DFT results

An O-site vacancy complexed with Zr-site Sr (VO–SrZr) in monoclinic zirconia (#14) (charge -1, spin 1/2, on the O site with 3 Zr at a mean 2.09 Å, about C1 symmetry, nucleus: Sr with 6 O at 2.29 to 2.53 Å, part of the defect, 3.78 Å from the atom with the most spin) was studied in HSE06 (remark: the isotropic part lacks core polarization), where its isotropic HFC of ⁸⁷Sr equals -53.9 MHz and its dipolar hyperfine coupling constant T of ⁸⁷Sr (A∥ = a_iso + 2T) equals -6.05 MHz.
Within HSE06, N on O's site next to Sr on Hf's site in monoclinic HfO2 (P21/c) (charge +2, spin 1/2, on the O site with 3 Hf at a mean 2.08 Å, about C1 symmetry, nucleus: Sr with 7 O at 2.27 to 3.03 Å and 1 N at 2.99 Å, part of the defect, 2.99 Å from the atom with the most spin) (remark: the isotropic part lacks core polarization) is found to have an isotropic HFC of ⁸⁷Sr of 0.47 MHz and a dipolar hyperfine coupling constant T of ⁸⁷Sr (A∥ = a_iso + 2T) of -0.11 MHz.
Within HSE06, Ti-site Ag (AgTi) in antiferrodistortive strontium titanate (charge -2, spin 1/2, about Ci symmetry, nucleus: Sr with 12 O at 2.54 to 3.13 Å, 3.41 Å from the atom with the most spin, mean of 4 alike) (remark: some of the distortion may be the host's own; the isotropic part lacks core polarization) is found to have an isotropic HFC of ⁸⁷Sr of 0.52 MHz and a dipolar hyperfine coupling constant T of ⁸⁷Sr (A∥ = a_iso + 2T) of -0.03 MHz.